Calculated properties

Formula & Space group & System & Theory & Remark & Surface energy [J/m^2] \\
\hline
BaNi₂P₂ & I4/mmm, No. 139 & (100) surface plane, 5.9 Å thin film & vdW-DF-C09 & - & 1.4 \\
PdPb2 & I4/mcm & (101) surface, 4.5 Å film & DFT (LDA) & doubtful: it includes the strain energy of another functional's geometry & 0.8 \\